formula & symmetry & method & result \\
\hline
SrHf(PO$_4$)$_2$ & #12 & DFT-r2SCAN & hafnium 5d occupation number per atom 1.7; centre of gravity of the occupied Hf 5d states with respect to the top of the valence band -4.13 eV; phosphorus 3p occupation number per atom 1.0; centre of gravity of the occupied P 3p states with respect to the top of the valence band -4.89 eV; oxygen 2p occupation number per atom 5.0; centre of gravity of the occupied O 2p states with respect to the top of the valence band -2.64 eV \\
Ba$_2$NbVO$_6$ & #139 & r2SCAN+U & average Bader charge of Ba 1.58 e; average Bader charge of Nb 2.79 e; average Bader charge of V 1.98 e; average Bader charge of O -1.32 e \\
K$_2$ZrAs$_2$O$_6$ & #164 & DFT-r2SCAN & arsenic 4p occupation number per atom 1.8; centre of gravity of the occupied As 4p states with respect to the top of the valence band -3.79 eV; oxygen 2p occupation number per atom 5.0; centre of gravity of the occupied O 2p states with respect to the top of the valence band -2.76 eV \\
LaAg2BiO2Se2 & P4mm & r2SCAN shifted to the HSE06 gap & theoretical absorption onset energy minus bandgap 0.17 eV; absorption threshold for vertical transitions at α = 10 μm⁻¹ 2.61 eV; direct optical absorption coefficient α at λ = 589 nm 3.9 per μm; ideal solar cell efficiency for a 0.5 μm thick absorber with direct absorption only 26.7 % \\